Computed values

OH⁻ attack on a Si(OH)₃-Ge(SiH₃)₃ cluster representing SiGe with Si–Ge bond rupture in aqueous medium, 3 further explicit waters, etchant at 1 mol/L, associative path by PBE0-D3(BJ)/SMD//B3LYP-D4 (remark: this method missed its lab check; in ωB97M-V/SMD it lies below a neighboring minimum, so is no barrier from that side) → G(TS2) − G(separated reactants) for the Si–Ge bond-breaking step at 25 °C -0.4 kJ/mol
the aqueous cleavage of the Ge-Ge bond of GeH2(GeH3)-GeH3 (a cluster model of germanium) by F⁻, 6 further explicit waters, etchant at 1 mol/L, direct path with no adduct by ωB97M-V/C-PCM//B3LYP-D4 (remark: this method missed its lab check; no saddle was found, so a constrained structure stands in for it) → Gibbs free energy change ΔG on going from the separated reactants to the second TS (Ge–O bond formation) at 25 °C 143.7 kJ/mol
cleavage of the Si-H bond of SiH(GeH₃)₂-H (a cluster model of SiGe) by OH⁻ with N(CH₃)₄⁺ in aqueous solution, 3 further explicit waters, etchant at 1 mol/L, its parts already together, associative path by ωB97M-V/SMD//B3LYP-D4 (remark: this method missed its lab check; no saddle was found, so a constrained structure stands in for it) → G(TS2) − G(separated reactants) for the Si–H bond-breaking step at 25 °C 61.4 kJ/mol
aqueous cleavage of the Si-O bond of Si(OSi(OH)3)2F-OSi(OH)3 (a cluster model of SiO2) by OH⁻, 3 further explicit waters, etchant at 1 mol/L, associative path by ωB97M-V/C-PCM//B3LYP-D4 (remark: this method missed its lab check; in ωB97M-V/SMD it lies below a neighboring minimum, so is no barrier from that side) → TS2 free energy referenced to the free reactants (H-transfer step, T = 25 °C) -4.8 kJ/mol
solution-phase oxidation of the Ge-Ge linkage of GeH(OH)₂-GeH₃ (a molecular cluster representing germanium) by H₂O₂ together with HCl in water, 3 further explicit waters, etchant at 1 mol/L, its parts already together, multistep oxidation by ωB97M-V/SMD//B3LYP-D4 (remark: this method missed its lab check; probably too high, as this functional overestimates saddles with a long O-O bond) → relative Gibbs energy of TS2 at 25 °C (forming Ge-O, breaking Ge-Ge and O-O, transferring H, separated reactants = 0) 141.0 kJ/mol
attack of aqueous HF₂⁻ that breaks the Si–Si bond of the Si cluster model SiH₃-SiH₃, 4 further explicit waters, etchant at 1 mol/L, associative path by DLPNO-CCSD(T)/CBS//B3LYP-D4 plus ωB97M-V/SMD solvation (remark: this method missed its lab check; no saddle was found, so a constrained structure stands in for it) → Gibbs free energy ΔG at 25 °C of the second transition state, in which the Si–Si bond breaks, referenced to infinitely separated reactants 100.5 kJ/mol
Ge–O bond cleavage in Ge(OH)₃-OSiH₃, a cluster model of oxidized SiGe, via acidic hydrolysis with H₃O⁺ in aqueous solution, 6 further explicit waters, etchant at 1 mol/L, associative path by PBE0-D3(BJ)/SMD//B3LYP-D4 (remark: this method missed its lab check; in ωB97M-V/SMD it lies below a neighboring minimum, so is no barrier from that side; probably too high, as the hydronium must stay beside the bond) → Gibbs free energy of TS2 (2 H transfers) relative to the separated reactants at 25 °C 40.0 kJ/mol
Ga-As bond breaking by H2O in the water-solvated Ga(OH)₂(H₂O)-AsH₂ cluster model of GaAs, no further explicit waters, etchant at 1 mol/L, hydrolysis by ωB97M-V/SMD//B3LYP-D4 (remark: this method missed its lab check; includes the metal's uptake of water; the metal may hold too few waters) → G(TS2) − G(separated reactants) for the Ga–As bond-breaking step at 25 °C 30.4 kJ/mol
the aqueous cleavage of the In-P bond of InCl2(H2O)-PH2 (a cluster model of InP) by OH⁻, 3 further explicit waters, etchant at 1 mol/L, hydrolysis by LC-ωPBE-D3(BJ)/SMD//B3LYP-D4 (remark: this method missed its lab check; in ωB97M-V/SMD it lies below a neighboring minimum, so is no barrier from that side; includes the metal's uptake of water; the metal may hold too few waters) → G(TS2) − G(separated reactants) for the In–P bond-breaking step at 25 °C -9.0 kJ/mol
Si(OSiH₃)(SiH₃)₂-H + OH⁻ + N(CH₃)₄⁺ (aq), Si-H bond cleavage (Si native oxide cluster model), 3 further explicit waters, etchant at 1 mol/L, its parts already together, associative path by ωB97M-V/SMD//B3LYP-D4 (remark: this method missed its lab check; no saddle was found, so a constrained structure stands in for it) → G(TS2) − G(separated reactants) for the Si–H bond-breaking step at 25 °C 33.4 kJ/mol
cleavage of the Si-H bond of SiH₂(CH₃)-H (a cluster model of hydrogen-rich SiC or SiCO) by HF₂⁻ in aqueous solution, 3 further explicit waters, etchant at 1 mol/L, associative path by ωB97M-V/SMD//B3LYP-D4 (remark: this method missed its lab check; in ωB97M-V/SMD it lies below a neighboring minimum, so is no barrier from that side) → G_rel of the second TS (Si–H bond rupture with H transfer, 25 °C, zero at the isolated reactants) 73.1 kJ/mol
Sn–O bond cleavage in Sn(OH)F₂-OSn(OH)₃ (a cluster model of SnO₂) by H₂O₂ in aqueous solution with the reagent's O–O bond left intact, 3 further explicit waters, etchant at 1 mol/L, a path on which the metal first binds the new group by r2SCAN-D4/SMD//B3LYP-D4 (remark: this method missed its lab check; no saddle was found, so a constrained structure stands in for it; includes the metal's uptake of water; the metal may hold too few waters; forms with a further bridge, which can be much lower, were left out) → Gibbs free energy of TS2 (Sn–O bond cleavage with H transfer) relative to the separated reactants at 25 °C -89.9 kJ/mol